Calculations on Cr2Ag2SbS6 (C2/m, #12) with r²SCAN yield a directional harmonic mean hole mass ⟨1/m_h*⟩⁻¹ of 0.993 mₑ and a maximum local spin moment of 2.755 μB. Calculations on Ti2N2O (Cmc21, #36) with GGA-PBEsol (remark: doubtful) yield a directional harmonic mean hole mass ⟨1/m_h*⟩⁻¹ of 1.923 mₑ. With r²SCAN, we obtain for Zn3Se2Te (I-4m2) a directional harmonic mean hole mass ⟨1/m_h*⟩⁻¹ of 0.263 mₑ. Calculations on Bi3Sb3Se4S2Te3 (P1) with r2SCAN+D3(BJ) yield a directional harmonic mean hole mass ⟨1/m_h*⟩⁻¹ of 0.466 mₑ and an energy of mixing ΔE_mix (reference states: Bi6Se4S2Te3 and Sb6Se4S2Te3, both in space group P-1) of -2.399 meV per atom.